DFT results

| Crystal | Space group | Theory | Formation energy [eV atom⁻¹] |
|---|---|---|---|
| CaBaTi2O6 | P4/mmm | MACE-MPA-0 (machine-learned potential) | -3.23 |